r²SCAN predicts that an O atom (bonded to 4 In; 2.96 Å from the defect) at interstitial H (charge +1; as a hydroxyl; nearest metals In at 2.6 Å, In at 2.7 Å, In at 2.7 Å, Zn at 2.8 Å and In at 2.9 Å) in amorphous In-Zn oxide (In:Zn = 2:1) (remark: not checked against measurements; a learned potential made the glass; includes a lasting rearrangement of the glass; without the cell's charged background, about 0.2 eV higher per unit of positive charge; with the core hole its sign may differ) has an initial-state chemical shift of the O 1s binding energy from its mean in the defect-free film of 0.20 eV and an O 1s binding energy shift in the initial-state approximation, relative to the same atom without the defect of -0.11 eV. transition-state theory on rev-vdW-DF2//r2SCAN+rVV10 predicts that the reaction O-H* + InMe3 → O-InMe2* + CH4 (first ligand exchange) on hydroxylated wurtzite-structure ZnO(10-10) slab with 3.0 on-top OH, 3.0 bridging OH and 3.0 H2O per nm² (surface cell area 1.34 nm²) (remark: r2SCAN+rVV10 missed its lab check on barriers) has a lg(r/s⁻¹) per free surface site, gas → TS, 1 Torr, 100 °C of 3.4, a lg(r/s⁻¹) per free surface site, gas → TS, 1 Torr, 200 °C of 2.7, a lg(r/s⁻¹) per free surface site, gas → TS, 1 Torr, 300 °C of 2.2 and a lg(r/s⁻¹) per free surface site, gas → TS, 1 Torr, 400 °C of 1.9.